compound, system, theory, remark, initial-state oxygen 1s core-electron binding energy minus its mean value in the film without defects [eV], "O 1s binding energy shift without final-state effects, relative to the same atom in the absence of the defect [eV]"
"InGaZnO4 (amorphous, quench rate = 270 K/ps)", "O atom (bonded to 1 In, 1 Ga and 2 Zn; 3.36 Å from the defect) (the higher in shift of 2 such) at an O vacancy (charge 0; the missing O was bonded to 2 In and 1 Zn; nearest metals Zn at 1.7 Å, In at 1.9 Å, In at 2.4 Å, Zn at 2.9 Å and Zn at 3.1 Å)", r2SCAN, not checked against measurements; a learned potential made the glass; with the core hole its sign may differ, 0.21, -0.37